DFT results

[DFT (PBEsol)] Zr3VC4 in Pm-3m (remark: doubtful): formation energy per atom = -0.69 eV per atom
[MACE-MPA-0 (machine-learned potential)] LaLuTa2O8 in C2: formation energy per atom = -3.42 eV per atom
[rVV10] Cu3AgN in Pm-3m (remark: doubtful: it includes the strain energy of another functional's geometry): formation energy per atom = 0.28 eV per atom
[PBE+D3(BJ)] GaBO2Se in Ima2 (remark: doubtful: it includes the strain energy of another functional's geometry): formation energy per atom = -1.42 eV per atom
[DFT (PBEsol)] In5GaN6 in P3m1: formation energy per atom = -0.06 eV per atom
[PBE+D3(BJ)] SnPtS2Se2 in P2/m: formation energy per atom = -0.46 eV per atom
[DFT (PBEsol)] ScZn2Te3H in P-6m2: formation energy per atom = -0.48 eV per atom
[DFT (PBEsol)] SnGe3Si2N8 in Pm (remark: doubtful): formation energy per atom = -0.42 eV per atom
[DFT (PBE)] VMo2NiSi2 in Pmma: formation energy per atom = -0.36 eV per atom
[rev-vdW-DF2] NiPTe3 in R-3: formation energy per atom = -0.01 eV per atom
[DFT (PBEsol)] LiCuGa2S4 in Aem2: formation energy per atom = -0.78 eV per atom
[PET-OMat-S (machine-learned potential)] ZrSi2C2Sn in P3m1: formation energy per atom = 0.28 eV per atom
[DFT (PBE)] Pd2NiSn2 in I41/amd: formation energy per atom = -0.32 eV per atom
[DFT-LDA] Ru2Co3Si10 in I4/mmm: formation energy per atom = -0.50 eV per atom
[DFT (PBE)] Li2Cd2NSb in R3m (remark: doubtful: it includes the strain energy of another functional's geometry): formation energy per atom = -0.02 eV per atom
[DFT (PBE)] cadmium orthosilicate in I4/mmm: formation energy per atom = -1.53 eV per atom
[DFT (PBE)] CoZnO2 in Cm: formation energy per atom = -1.05 eV per atom
[DFT (PBEsol)] RhAgCu4 in Cm: formation energy per atom = 0.13 eV per atom
[DFT (PBE)] AuGeN in P63mc: formation energy per atom = 0.36 eV per atom
[MACE-MPA-0 (machine-learned potential)] SnCuO2 in P4/nmm (remark: doubtful: it includes the strain energy of another functional's geometry): formation energy per atom = -1.00 eV per atom
[DFT (PBEsol)] diindium trisulfide in Cc: formation energy per atom = -0.56 eV per atom [expt.: In2S3 (SOL-A): formation enthalpy -85 kcal/mol (298 K)]
[r2SCAN meta-GGA] Sr2ZrSnO6 in P4/mbm: formation energy per atom = -3.04 eV per atom
[DFT (PBE)] HfWSi4 in Amm2: formation energy per atom = -0.20 eV per atom
[DFT-LDA] MnPtAgSn in F-43m: formation energy per atom = -0.01 eV per atom